[MACE-MPA-0 (machine-learned potential)] Fe-Pt-Ni compound FePt4Ni4 (space group I4/mmm, no. 139): bulk modulus B = 226 GPa
[DFT (PBEsol)] yttrium scandium telluride (YSc2Te4) (space group C2/m, no. 12): bulk modulus B = 46 GPa
[r2SCAN meta-GGA] La-Ru-Au compound La4RuAu3 (space group Pmm2, no. 25): bulk modulus B = 69 GPa
[PET-OMat-S (machine-learned potential)] Cu-Ru-Nb-Ir compound Cu6Ru6NbIr3 (space group P3m1, no. 156): bulk modulus B = 215 GPa
[DFT (PBEsol)] Pt5Cu4 (space group I4/mmm): bulk modulus B = 232 GPa
[PET-OMat-S (machine-learned potential)] V6MoWMn8 (space group Fmmm): bulk modulus B = 227 GPa
[DFT (PBEsol)] AlIn2Si3C3N3 (space group P31m): bulk modulus B = 185 GPa
[r2SCAN meta-GGA] Ag-Pt compound Ag4Pt5 (space group I4/mmm, no. 139): bulk modulus B = 178 GPa
[MACE-MPA-0 (machine-learned potential)] barium copper bismuth oxide (Ba2Cu3BiO6) (space group P4/mmm, no. 123): bulk modulus B = 68 GPa
[DFT (PBEsol)] Mo-Co-Cu compound MoCo2Cu (space group I4/mmm, no. 139) (remark: doubtful: it relaxed to a cell whose proportions differ from the given one's by over 8%): bulk modulus B = 263 GPa
[PET-OMat-S+D3(BJ) (machine-learned potential)] ordered YSc4Al0.5Ga0.5N6 (space group Cm, no. 8): bulk modulus B = 199 GPa
[PET-OMat-S (machine-learned potential)] GeO8SrV2 (space group C2/m, no. 12): bulk modulus B = 61 GPa
[MACE-MPA-0 (machine-learned potential)] nickel silicide (Ni5Si) (space group Pmmn, no. 59): bulk modulus B = 206 GPa
[DFT (PBEsol)] cesium silver fluoride (Cs2AgF5) (space group P4/mmm, no. 123): bulk modulus B = 19 GPa
[PET-OMat-S (machine-learned potential)] Ta2W3Mo2 (space group C2/m): bulk modulus B = 253 GPa
[EAM (force field)] Co-Cu-Al compound CoCu5Al4 (space group C2/m, no. 12): bulk modulus B = 91 GPa
[DFT (PBEsol)] V2MoSi (space group Ama2): bulk modulus B = 231 GPa
[MACE-MPA-0 (machine-learned potential)] Co-Pt compound CoPt5 (space group Cmmm, no. 65): bulk modulus B = 256 GPa
[PET-OMat-S (machine-learned potential)] zirconium platinum silicide (ZrPt2Si2) (space group P4/nmm, no. 129): bulk modulus B = 177 GPa
[DFT (PBEsol)] La-Pd-Ni-Cu compound La2PdNiCu (space group P2_1/m, no. 11): bulk modulus B = 66 GPa
[DFT (PBEsol)] IrPSb (space group P2_1/c, no. 14): bulk modulus B = 169 GPa
[MACE-MPA-0 (machine-learned potential)] Ba2BiCa2SSb (space group I4mm, no. 107): bulk modulus B = 29 GPa
[DFT (PBEsol)] manganese gallium boride (MnGaB) (space group Cmmm, no. 65): bulk modulus B = 183 GPa
[DFT (PBEsol)] barium yttrium oxide (Ba2Y2O5) (space group C2/m, no. 12): bulk modulus B = 109 GPa